{"compound": "CHCHN/NiSi(010) (Ni/Si-terminated, axis convention b < a < c)", "method": "rev-vdW-DF2", "shortest C–Si bond length between adsorbate and surface [Å]": 1.89, "shortest C–Ni bond length between adsorbate and surface [Å]": 2.16, "shortest N–Si bond length between adsorbate and surface [Å]": 1.80, "C–H bond length in the adsorbate [Å]": 1.10, "C–C bond length in the adsorbate [Å]": 1.41, "C–N bond length in the adsorbate [Å]": 1.38}